Computed values

AgCu2SbS4 (space group I-42m) was studied in r2SCAN, where its bulk modulus B_0 equals 69 GPa.